| compound | symmetry | functional | bulk modulus B_0 [GPa] | expt. |
|---|---|---|---|---|
| MgMn3O4 | P63mc, no. 186 | r2SCAN+U | 120 | - |
| YBeVO4 | P21/m, no. 11 | r2SCAN | 175 | - |
| ScBe2CN | P3m1, no. 156 | r2SCAN | 201 | - |
| CaSmNiFeO6 | P-1, no. 2 | r2SCAN+U | 172 | - |
| Hf2TaC2N | R-3m, no. 166 | r2SCAN | 284 | - |
| PtBe | P4/mmm, no. 123 | r2SCAN | 227 | - |
| Ti6GaGe | Fm-3m, no. 225 | r2SCAN | 119 | - |
| ThMg2CrC2N2 | P63/mmc, no. 194 | PBEsol | 131 | - |
| CuGaAs2Se2 | Cm | r2SCAN | 54 | - |
| Zr2Co2NiCuAl2 | R3m, no. 160 | PBEsol | 166 | - |
| V2NiH6 | C2/m, no. 12 | r2SCAN | 135 | - |
| In10SnS14 | Pm, no. 6 | r2SCAN+rVV10 | 46 | - |
| FeI | F-43m, no. 216 | r2SCAN+U+rVV10 | 39 | - |
| TaNb2C3 | P63/mcm, no. 193 | r2SCAN | 320 | - |
| HfMn3Co8Si4 | Pm-3m | r2SCAN | 225 | - |
| Li3CaMnN3 | R-3 | r2SCAN | 93 | - |
| Y2Re3Mn3Al2B2 | Cm | r2SCAN | 132 | - |
| Hf3Sb | Pm-3n, no. 223 | r2SCAN | 118 | - |
| MnZn2As2 | P42/nmc, no. 137 | r2SCAN | 62 | - |
| CsFeMoO5 | P31 | r2SCAN | 18 | - |
| Be3(BO3)2 | R-3c, no. 167 | r2SCAN | 155 | - |
| LuCr2Mo5O12 | P1 | r2SCAN+U | 198 | - |
| CaSO4 | P213, no. 198 | r2SCAN | 45 | CaSO4 (orthorhombic, Cmcm): bulk modulus = 52.2 GPa (single crystal, 298 K, Reuss value from single-crystal elastic constants) |
| Ca2Zr4MnZnAs7 | R3m, no. 160 | r2SCAN | 86 | - |